{"compound": "Co3GdB2", "space_group": "P6/mmm", "method": "r²SCAN", "PDOS(EF) of gadolinium 5d orbitals per eV per atom of Gd": 0.22, "PDOS(EF) of gadolinium 4f orbitals per eV per atom of Gd": 0.030, "PDOS(EF) of cobalt 3d orbitals per eV per atom of Co": 0.41, "PDOS(EF) of boron 2p orbitals per eV per atom of B": 0.20}
{"compound": "La6SeS5", "space_group": "C2/m", "method": "r2SCAN+rVV10", "PDOS(EF) of lanthanum 5d orbitals per eV per atom of La": 0.82, "PDOS(EF) of lanthanum 4f orbitals per eV per atom of La": 0.20, "PDOS(EF) of selenium 4p orbitals per eV per atom of Se": 0.070, "PDOS(EF) of sulfur 3p orbitals per eV per atom of S": 0.064}
{"compound": "BiGaIn4", "space_group": "Immm", "method": "r²SCAN", "PDOS(EF) of indium 5s orbitals per eV per atom of In": 0.14, "PDOS(EF) of indium 5p orbitals per eV per atom of In": 0.27, "PDOS(EF) of gallium 4s orbitals per eV per atom of Ga": 0.077, "PDOS(EF) of gallium 4p orbitals per eV per atom of Ga": 0.29, "PDOS(EF) of bismuth 6s orbitals per eV per atom of Bi": 0.048, "PDOS(EF) of bismuth 6p orbitals per eV per atom of Bi": 0.42}
{"compound": "Cu2Co", "space_group": "Cmcm", "method": "r²SCAN", "PDOS(EF) of cobalt 3d orbitals per eV per atom of Co": 0.74, "PDOS(EF) of copper 3d orbitals per eV per atom of Cu": 0.11}
{"compound": "Os2YK3O9", "space_group": "P-3m1", "method": "r²SCAN", "PDOS(EF) of yttrium 4d orbitals per eV per atom of Y": 0.053, "PDOS(EF) of osmium 5d orbitals per eV per atom of Os": 0.98, "PDOS(EF) of oxygen 2p orbitals per eV per atom of O": 0.21}
{"compound": "IrRhSc4", "space_group": "C2/c", "method": "r²SCAN", "PDOS(EF) of scandium 3d orbitals per eV per atom of Sc": 0.94, "PDOS(EF) of rhodium 4d orbitals per eV per atom of Rh": 0.14, "PDOS(EF) of iridium 5d orbitals per eV per atom of Ir": 0.20}
{"compound": "Sn2Pd8Mn", "space_group": "Immm", "method": "r²SCAN", "PDOS(EF) of manganese 3d orbitals per eV per atom of Mn": 0.17, "PDOS(EF) of palladium 4d orbitals per eV per atom of Pd": 0.22, "PDOS(EF) of tin 5s orbitals per eV per atom of Sn": 0.093, "PDOS(EF) of tin 5p orbitals per eV per atom of Sn": 0.36}
{"compound": "PrNi2Sb2", "space_group": "P4/nmm", "method": "r²SCAN", "PDOS(EF) of praseodymium 5d orbitals per eV per atom of Pr": 0.44, "PDOS(EF) of nickel 3d orbitals per eV per atom of Ni": 0.47, "PDOS(EF) of antimony 5s orbitals per eV per atom of Sb": 0.033, "PDOS(EF) of antimony 5p orbitals per eV per atom of Sb": 0.25}